SrCaNbTiO6 (space group #47) was studied in GGA-PBE (remark: doubtful: the cell and its end members may not have kept one structure), where its mixing energy relative to Sr2NbTiO6 and Ca2NbTiO6 in the P4/mmm structure equals 1.368 meV/atom.